First-principles data

Formula, Space group, System, Functional, Result
Rb2Sb2SSe3, P1, -, DD-PBE0, calculated band gap 2.58 eV
MgCd3ZnTe5, R3m, -, PBEsol, mean electron effective mass 0.08 m_e
Rb2Na2ZrS3Se, P1, on the lattice of Cs2Na2ZrS3Se, r2SCAN, calculated band gap 3.25 eV
Sr3InO, Pm-3m, +1% biaxial strain in the (001) plane, AM05, "density of states within about 0.2 eV of the Fermi level 0.937 states/eV per atom; energy relative to the unstrained cell 0.386 meV/atom; mean in-plane stress, positive in tension 0.303 GPa"